DFT results

Compound & Symmetry & Functional & Result \\
\hline
La2CoSe & Cmcm & r2SCAN+rVV10 & mean Bader charge (La) 1.35 e; mean Bader charge (Co) -1.15 e; mean Bader charge (Se) -1.54 e \\
Ir3NiSi2 & P-4m2, No. 115 & r2SCAN meta-GGA & volume 14 Å³/atom \\
ordered MnCoPdGa0.5Al0.5 & P-4m2, No. 115 & r2SCAN meta-GGA & resistivity times mean free path along worst axis 13.6 ×10⁻¹⁶ Ω m²; spin polarisation of current 92 % \\
NiMg3Sr & Pm-3m, No. 221 & r2SCAN meta-GGA & colour CIELAB (L*) 82; colour CIELAB (a*) -1; colour CIELAB (b*) -3; colour CIELAB (C*) 3 \\